Calculated properties

When an O atom (neighbours Ga at 1.90 Å (which has 4 O), In at 2.12 Å (5 O), In at 2.30 Å (5 O), In at 2.59 Å (6 O); 3.93 Å from the defect) at an O vacancy (charge +2; the missing O was bonded to 1 In, 1 Ga and 1 Zn; nearest metals In at 2.2 Å, Ga at 2.4 Å, Zn at 2.7 Å, Zn at 2.8 Å and In at 3.2 Å) in amorphous InGaZnO4 (1 eV broadening, energy scale calibrated to ZnO's measured peak) is calculated with r²SCAN with half a core hole (remark: such values missed their lab check; a learned potential made the glass), the X-ray absorption onset E_onset at the O K edge (0.25 Mb criterion) is 531.82 eV, the E_centroid (O K-edge XAS, 528–548 eV) is 538.15 eV, the O K-edge XAS peak position (1st of 2 peaks) is 534.2 eV and the O K-edge photoabsorption peak location (no. 2 of 2) is 536.8 eV.